Cu substituting for Ga, with H added, near the a-SiO2/a-InGaZnO4 interface, 2.8 Å into the amorphous InGaZnO4 from interface 1 by HSE06 (remark: one site in one model; a broken-symmetry spin state; not checked against measurements) → E_bind (> 0 if bound) relative to interstitial H 6.0 Å into amorphous InGaZnO4, EF at VBM (a-InGaZnO4) -0.36 eV